Calculated properties

YAl3N4 in Cm, cobalt atom occupying an yttrium lattice site, chemically ordered alloy; DD-RSH-CAM (remark: this method missed its lab check on levels); ZPL (h⁺ capture at q = -1): 2.20 eV; reorganisation energy λ for hole capture by a centre of charge -1: 0.74 eV; average phonon energy for hole capture in charge state -1: 82 meV; lower bound on the HR factor for hole capture at charge -1: 9.0; classical activation energy for non-radiative capture of a hole by the defect with charge -1: 0.72 eV; peak emission energy Eem for hole capture at charge -1 (if radiative): 1.46 eV
gas-phase dissociation InMe(OH) → InMe + OH; ωB97M-V//ωB97X-D3(BJ) (remark: not checked against measurements); BDE at 0 K: 2.44 eV
R-type H-MoTe2 homobilayer with AbA BcB registry, vertical pressure Pz = 2 GPa, site labels in bottom-up order, uppercase anions; DFT (LDA) (remark: not checked against measurements); van der Waals gap (distance between facing atomic planes): 3.107 angstrom; change in electrostatic potential from the bottom vacuum to the top vacuum: -96.7 mV; interlayer shear mode of rigid layers: 23.9 cm⁻¹; out-of-plane rigid-layer mode frequency: 35.3 cm⁻¹; energy difference between the two topmost valence bands at K: 123 meV; electrostatic potential offset Δφ of the upper layer relative to the lower (averaged over atomic positions): -89.5 mV
F-loss channel forming HfCl⁻ in DEA to gaseous HfFCl; CCSD(T)//ωB97X-D3(BJ) (remark: not checked against measurements; spin-contaminated); Eth (thermochemical, 0 K): 6.42 eV